Within rev-vdW-DF2, GeSb₂S₄ (R3m) is found to have a total-energy difference E − E_I-4m2 of -53.52 meV/atom.

B₂PN (Amm2) was studied in HSE06+BSE, where its median energy of optical transitions equals 3.431 eV.